DFT results

formula & symmetry & theory & shear modulus [GPa] & Young's modulus [GPa] \\
\hline
Ta$_{4}$ScC$_{4}$ & I4/m, #87 & PBEsol & 172 & 421 \\